r2SCAN+rVV10 predicts that a Se vacancy with added H near the interface of amorphous HfO2 on monolayer WSe2 (1.6 Å into the monolayer WSe2 from interface 1) (remark: one site in one model; one charge is only metastable; includes a wider rearrangement of the stack; its depth differs with its charge; the same calculation in HSE06 missed its lab check) has a defect level (-2/-3) above the valence band edge of monolayer WSe₂ of 1.56 eV.